1T-TiLiSe₂ [No. 164] | r2SCAN+rVV10 | mass density 4.77 g/cc | formation energy with respect to competing phases -18 meV atom⁻¹ | energy of cohesion 4.41 eV per atom